Computed values

When Zn2Ga (Cmcm) is calculated with r2SCAN, the Zn–Zn nearest-neighbor distance is 2.57 Å and the first-neighbor distance r(Zn–Ga) is 2.65 Å.

We ran r2SCAN on NbCoB2 (Pnma) and found that its volume dependence of the magnetic moment, ∂ln m/∂ln V is 2.06 and its hydrostatic bulk modulus is 275 GPa.

We ran r2SCAN on YNi3Be2 (P6/mmm) and found that its R(450 nm) is 44 %, its R(550 nm) is 63 %, its R(633 nm) is 73 % and its R(650 nm) is 73 %.

We ran r2SCAN on TlBi3V2O10 (P1) and found that its calculated minimum direct energy gap is 2.83 eV and its calculated SOC-corrected band gap is 2.53 eV.

We ran r2SCAN on RhPt3Cu2 (P4/mmm) and found that its imaginary part of the interband dielectric function at 3 eV is 13 and its imaginary part of the interband dielectric function at 5 eV is 4.8.

We ran r2SCAN on Ba3SrP2N6 (P-3m1) and found that its ∂E_g/∂p is 41.6 meV/GPa, its calculated hydrostatic deformation potential of the gap (dE_g/dlnV) is -2.74 eV, its calculated hydrostatic deformation potential of the lowest direct gap (dE/d ln V) is -2.74 eV and its hydrostatic bulk modulus is 65.8 GPa.

When Mg3CuIn (C2/m) is calculated with r2SCAN, the imaginary part of the interband dielectric function at 0.5 eV is 70, the imaginary part of the interband dielectric function at 0.75 eV is 47, the imaginary part of the interband dielectric function at 1 eV is 36, the imaginary part of the interband dielectric function at 1.25 eV is 29, the imaginary part of the interband dielectric function at 1.5 eV is 26 and the imaginary part of the interband dielectric function at 2 eV is 31.

We ran r²SCAN+rVV10 on CsBrF (I4/mmm) and found that its V_zz at the Cs nucleus is 2.68 ×10²¹ V/m², its cesium electric field gradient (EFG) asymmetry parameter is 0.00, its Cs quadrupolar coupling constant C_Q (absolute value) is 0.222 MHz, its highest pure quadrupole resonance frequency of cesium is 0.048 MHz, its V_zz at the Br nucleus is 94.9 ×10²¹ V/m² and its bromine electric field gradient (EFG) asymmetry parameter is 0.00.